Computed values

SrSiO3 (Pm-3m) by GAM (remark: doubtful) → reciprocal of the direction-averaged inverse hole effective mass 0.935 m0
GeIBr2 (C2/m) by TASK → reciprocal of the direction-averaged inverse hole effective mass 2.175 m0
SrTaH7 (P21/m), P = 9 GPa by r2SCAN meta-GGA → reciprocal of the direction-averaged inverse hole effective mass 0.792 m0
C9H11ClN2O (P-1), at 0.5 GPa by optB88-vdW (remark: doubtful) → reciprocal of the direction-averaged inverse hole effective mass 1.853 m0
wurtzite CdSe (P63mc) by LAK → reciprocal of the direction-averaged inverse hole effective mass 0.324 m0 [observed: hole mass 0.6 m_e]
Li3PSe4 (Pmn21), (010)-plane biaxial strain: -2.4% by rMS-RPBEl (remark: doubtful) → reciprocal of the direction-averaged inverse hole effective mass 1.456 m0
Cd2GeSiN4 (I-42m), +3% biaxial strain in the (001) plane by r2SCAN meta-GGA → reciprocal of the direction-averaged inverse hole effective mass 1.686 m0, energy difference ΔE with respect to the unstrained lattice 17.52 meV atom⁻¹, mean in-plane normal stress in the tension-positive convention 7.389 GPa
NaCu2VS4 (P-42m) by GLLB-SC (remark: doubtful) → reciprocal of the direction-averaged inverse hole effective mass 0.809 m0
Pb5GeO8 (P-1), (001)-plane biaxial strain: +1% by LAK (remark: doubtful) → reciprocal of the direction-averaged inverse hole effective mass 2.160 m0
CaK2Se2 (P-3m1), (10-10)-plane biaxial strain: -0.8% by DFT-LDA (remark: doubtful) → reciprocal of the direction-averaged inverse hole effective mass 2.232 m0
Br3F (Cmc21), P = 4 GPa by optPBE-vdW → reciprocal of the direction-averaged inverse hole effective mass 1.537 m0
BaSrCa2Bi2O (I4mm) by SCAN → reciprocal of the direction-averaged inverse hole effective mass 0.211 m0
Hg2Zn5S5Se2 (R3m) by SG4 → reciprocal of the direction-averaged inverse hole effective mass 0.303 m0
Sn2S3Se (P-1), -3.6% biaxial strain in the (001) plane by DFT-LDA (remark: doubtful: the gap is so narrow that the bands may be inverted) → reciprocal of the direction-averaged inverse hole effective mass 0.573 m0
nitronium nitrate (N2O5) by SOGGA11 (remark: doubtful) → reciprocal of the direction-averaged inverse hole effective mass 4.203 m0
C2P4O4Se3 (C2/c) by HSE06+D3 (remark: doubtful) → reciprocal of the direction-averaged inverse hole effective mass 1.361 m0